| formula | case | theory | remark | scatter (1σ) of the core-level Ga 2p binding-energy shift (over 6 sites where that is Ga) [eV] |
|---|---|---|---|---|
| amorphous InGaZnO4 (cooled at 3 K/ps) | nearest metal to an H on metal at interstitial H (charge -1) | HSE06 ΔSCF on r2SCAN geometries | not checked against measurements; a learned potential made the glass; some sites include a lasting rearrangement of the glass; most sites probably have a lower form | 0.12 |